At the LAK on r²SCAN geometries level, Zr-doped β-Ga2O3 (C2/m, 4.17% of Ga sites substituted, 1.6×10²¹ cm⁻³) (uncharged dopants in a regular array, each next to 6 oxygen atoms, r2SCAN lattice as before doping, mirror-only site symmetry, SOC ignored) (remark: the same calculation in HSE06 missed its lab check) shows a Fermi level above the valence band edge of 4.676 eV, a rise of the absorption edge of 1.444 eV, an optical effective mass of the electrons of 0.492 m_e and a unscreened plasma energy of 2.11 eV.
At the DFT (r2SCAN) level, β-Ga2O3 (C2/m) with Sn on 8.33% of the Ga sites (3.2×10²¹ cm⁻³) (periodic array of neutral dopants, site beside 6 O, at the undoped r2SCAN lattice, site symmetry m, no spin-orbit coupling) (remark: the same calculation in HSE06 missed its lab check; the Fermi level is uncertain) shows a Fermi level above the valence band edge of 4.662 eV and a rise of the absorption edge of 1.712 eV.
At the LAK on r²SCAN geometries level, F-doped β-Ga2O3 (C2/m, 5.56% of O sites substituted, 3.2×10²¹ cm⁻³) (ordered neutral dopants, 3 Ga neighbors (1 tetrahedral), undoped-host lattice (r2SCAN), site sym. m, w/o SOC) (remark: the same calculation in HSE06 missed its lab check; another form is close in energy, and other methods may prefer it) shows a Fermi level above the valence band edge of 4.907 eV, a rise of the absorption edge of 1.674 eV, an optical effective mass of the electrons of 0.590 m_e and a unscreened plasma energy of 2.72 eV.
According to TASK on r²SCAN geometries, the P42/mnm phase of SnO2 containing 1.1×10²¹ chlorine atoms per cm³ in place of 2.08% of its oxygen atoms (non-SOC calculation, ordered array of charge-neutral dopants, local symmetry C_2v, undoped lattice constants from r2SCAN) (remark: the same calculation in HSE06 missed its lab check; another form is close in energy, and other methods may prefer it) has a Fermi level above the valence band edge of 3.836 eV, a rise of the absorption edge of 1.378 eV, an optical effective mass of the electrons of 0.414 m_e and a unscreened plasma energy of 1.96 eV.